First-principles data

[DFT-r2SCAN] a-InGaZnO₄ cooled at a rate of 270 × 10¹² K/s, In atom (bonded to 4 O; to 5 O without the defect; 2.51 Å from the defect) at an O vacancy (charge 0; the missing O was bonded to 1 In, 2 Ga and 1 Zn; nearest metals Ga at 1.5 Å, Zn at 1.7 Å, Ga at 2.4 Å, In at 2.5 Å and In at 3.5 Å) (remark: not checked against measurements; a learned potential made the glass; with the core hole its sign may differ): initial-state contribution to the In 1s binding energy shift from the average over In atoms in the defect-free film = 0.27 eV, initial-state In 1s core-level shift (CLS) from the same atom's binding energy in the pristine structure = 0.19 eV